Task: estimate the HSE06 result for C on O's site next to Y on Zr's site in monoclinic ZrO2 in P21/c (charge 0, spin 1/2, on the O site with 3 Zr at a mean 2.09 Å, about C1 symmetry, nucleus: O with 3 Zr at 2.04 to 2.15 Å, 2.74 Å from the atom with the most spin).
Answer: a_iso(¹⁷O) -7.92 MHz, ¹⁷O anisotropic hfi parameter (A∥ − a)/2 -3.90 MHz, Voronoi spin population of the atom 0.031 electrons, site-projected net spin of s character (PAW sphere) 0.001 electrons and p-orbital spin population in the atom's PAW sphere 0.018 electrons

Task: estimate the HSE06 on r2SCAN geometries result for an O atom (bonded to 2 In and 2 Zn; 2.91 Å from the defect) at interstitial H (charge -1; as a hydroxyl; nearest metals Zn at 2.4 Å, Zn at 2.5 Å, Zn at 2.5 Å, Zn at 2.6 Å and In at 3.0 Å) in amorphous In-Zn-O with In:Zn = 2:1 (remark: such values missed their lab check; a learned potential made the glass; it may ionize in a larger cell; metals trap two of the electrons, and in HSE06 such forms are almost never as stable as charge +1).
Answer: ¹⁷O quadrupolar coupling constant C_Q -2.71 MHz

Task: estimate the DD-r2SCAN + one-dimensional multiphonon theory with HSE06 coupling result for a pair made of an interstitial H atom and an O-for-As substitution in zinc-blende gallium monoarsenide (net magnetization 0 μB (q = +2), 1 μB (q = +1)) (remark: one charge is never the lowest (negative U); one vibration describes it poorly; such values missed their lab check badly, and real capture can be far faster).
Answer: direct non-radiative multiphonon capture cross-section for holes at 300 K, defect initially in charge state +1 1.4e-15 cm²

Q: What does LAK on r2SCAN geometries give for a Ga atom (neighbours O at 1.81, 1.88 and 1.92 Å; H at 1.53 Å; nearest metal Zn at 2.75 Å; 1.53 Å from the defect) at an O vacancy with two H 2.1 and 4.1 Å away (charge +2; as one H on metal and a hydroxyl; the missing O was bonded to 1 In and 2 Ga; the metals nearest to the vacant site are Ga at 2.4 Å, In at 2.5 Å, Ga at 2.6 Å, In at 3.2 Å and In at 3.3 Å) in amorphous In-Ga-Zn-O (In:Ga:Zn = 3:2:1) (remark: such values missed their lab check; a learned potential made the glass)?
A: The nuclear quadrupole coupling constant C_Q of ⁷¹Ga is -33.2 MHz and the ηQ is 0.72.

Task: estimate the PBEsol result for randomly placed Ar atoms on Al sites in CuAl2 in I4/mcm (6.2 per 100 lattice sites, or 9% of the Al sites) (remark: the lattice partly rebuilt itself on relaxing; a cell changed shape, which a film might not allow; not fully relaxed).
Answer: rms displacement u_rms of atoms from their lattice sites 0.47 Å and largest principal strain against the perfect crystal at equal volume, in any cell, uncertain by up to 2 points 3.1 %

Q: What does ωB97M-V/SMD//B3LYP-D4 give for the intermediate in the aqueous cleavage of the Si-N bond of Si(OH)3-NHSiH3 (a cluster model of silicon nitride) by HF (2 further explicit waters, etchant at 1 mol/L, associative path; at this point: adduct)?
A: The Wiberg index of the scissile Si–N bond to the leaving group is 0.42, the IAO atomic charge at the Si centre is 1.90 e, the q_IAO(leaving N) is -0.95 e and the bond order (Wiberg) of the new Si–F linkage is 0.52.

Q: What does r2SCAN+rVV10 give for the etch step PF3(g) → F (on 1 Si) + PF2 (on 1 N and 1 Si) (PF3 breaking its P-F bond) on pristine (0001) facet of β-phase Si₃N₄ (1.50 nm² surface cell) (remark: not checked against measurements; a barrierless path may exist; the path starts from an adduct; the saddle covers only a later part of the step; the saddle covers only part of the step; the surface is metastable, as it has a lower form)?
A: The ΔE‡_rev is 3.07 eV.

Task: estimate the r2SCAN result for a Ge-for-Mo substitution in molybdenum monocarbide in P6̄m2, No. 187.
Answer: QTAIM atomic charge q(Ge) 0.96 e, μ(Ge) 0 μ_B, relaxation volume 1.0 Å^3, d_min(Ge-C) 2.28 Å and d_min(Ge-Mo) 2.79 Å

Q: What does HSE06 give for C_i near SiO₂ on polar-face 4H-SiC (model 3) (interface 1, 4H-SiC(0001) (Si face) against a-SiO₂, site 4.9 Å into the SiO₂, nearest neighbours 1 O + 1 Si for charge +2 and 1 O + 2 Si for charge -1) (remark: one site in one model; includes a wider rearrangement of the stack; this method missed its lab check; includes rebonding)?
A: The vertical (-1 → 0) level relative to the valence band maximum of 4H-SiC is 0.93 eV, the Franck-Condon relaxation energy in charge state 0 after the vertical transition from -1 is 1.72 eV and the mass-weighted distortion ΔQ (0/-1) is 16.1 amu^½ Å.

Task: estimate the r2SCAN+rVV10 result for the band of the antisymmetric C-H stretch of CH3 bonded to N (the higher in wavenumber of 2 such; 6 modes per cell) at the reacting site after the step La-O-H* + Hf(NMe2)4 → La-O-Hf(NMe2)3* + HNMe2 (earlier: LaCp3 binds at O-H and loses Cp as CpH, then H2O replaces the grafted group's Cp with OH, releasing CpH (twice)) on (101) surface of α-cristobalite SiO₂ with 4.9 Q³ silanols/nm² (cell area 1.6 nm²) (remark: such values missed their lab check in r2SCAN+rVV10; other bonds also changed, which the equation doesn't show; the product may have lower forms).
Answer: harmonic freq. (intensity-weighted avg.) 3034 cm⁻¹, Morse estimate of the anharmonic vibrational wave number 2902 cm⁻¹ and harmonic frequency of the deuterated isotopologue (D replacing H) 2246 cm⁻¹

Q: What does r2SCAN with HSE06 band edges give for a Cd-for-Ta substitution in Aurivillius-phase strontium bismuth tantalum oxide in Cmc2₁, No. 36 (at the chemical-potential limit giving the lowest formation energy, Δμ(Cd) = -1.42 eV, Δμ(Ta) = -8.89 eV (elemental references)) (remark: not checked against measurements)?
A: The E_f(q = +1, EF = E_VBM) is 3.16 eV, the E_f(q = 0, EF = E_VBM) is 3.95 eV, the E_f(q = -1, EF = E_VBM) is 5.20 eV, the E_f(q = -3, EF = E_VBM) is 7.57 eV and the defect formation energy E^f for a mid-gap Fermi level is 1.92 eV.

Q: What does r2SCAN give for polar orthorhombic (Pca21) HfO2 with Sr on 3.12% of the cation sites and Ta on 6.25% of the cation sites (stress-free, one quasi-random Hf29Ta2SrO64 cell, uniform polarization reversal with the polar and spacer layers swapping roles) (remark: not checked against measurements)?
A: The energy of the switched state relative to the initial state, with the dopant sites unchanged is -0.5 meV per formula unit and the c-axis spontaneous polarization, half the polarization change on switching is 51.7 μC/cm².

Task: estimate the DLPNO-CCSD(T)/CBS//B3LYP-D4 plus ωB97M-V/SMD solvation result for HO₂⁻ oxidation of the Si–H bond in SiH₂(NH₂)-H in water (cluster model of H-rich nitride or polysilazane) (multistep oxidation in 1 M etchant with 3 extra explicit solvent waters) (remark: this method missed its lab check; no saddle was found, so a constrained structure stands in for it).
Answer: ΔG‡(TS1) vs. separated reactants (Si–O formation, 25 °C) 28.4 kJ/mol

Task: estimate the PBEsol on HSE06 geometries result for an N dangling bond (backed by three Ga) with S in place of the N (charge +1; spin moment 1 μB; 0.6 Å into the GaN from the interface at the N face (000-1) of GaN; nearest its centre are S at 0.0 Å, Ga at 2.2 Å and Ga at 2.3 Å) in a stack of GaN(0001)–Al₂SiO₅ interface structure (remark: atoms' shifts narrowly missed their lab check; one small model of the interface; its carriers may lie in a trap of the stack's own).
Answer: Ga 2p ΔBE due to the defect (initial state, single atom, r = 2.2 Å from the defect centre) 0.62 eV, initial-state Ga 2p BE shift due to the defect for the atom with the lower of 2 distinct values 2.3 Å from its center 0.47 eV, defect-induced initial-state Ga 2p binding-energy shift for one atom 2.3 Å from the defect center (higher-valued of 2 site types at that distance) 0.55 eV, O 1s ΔBE due to the defect (initial state, single atom, r = 2.9 Å from the defect centre) 0.14 eV, initial-state O 1s BE shift due to the defect for the atom with the lower of 2 distinct values 3.1 Å from its center 0.27 eV and defect-induced initial-state O 1s binding-energy shift for one atom 3.1 Å from the defect center (higher-valued of 2 site types at that distance) 0.95 eV

Task: estimate the ωB97M-V/SMD//B3LYP-D4 result for the aqueous cleavage of the Ti-N bond of Ti(OH)3-NHTi(OH)3 (a cluster model of the oxidised surface of a nitride of Ti) by water (helped by NH3) (3 further explicit waters, etchant at 1 mol/L, hydrolysis) (remark: this method missed its lab check; includes the metal's uptake of water; the metal may hold too few waters; forms with a further bridge, which can be much lower, were left out).
Answer: TS electronic energy relative to free reactants (Ti-N bond breaking) -87.4 kJ/mol

Task: estimate the r2SCAN result for BP (F-43m) with Si on 1.56% of the B sites (6.7×10²⁰ cm⁻³) (periodic array of neutral dopants, at the undoped r2SCAN lattice) (remark: not checked against measurements).
Answer: spin–orbit coupling (SOC) contribution to the Fermi level position above the conduction band bottom for rigid-band filling of the pure host to the same electron density 0.000 eV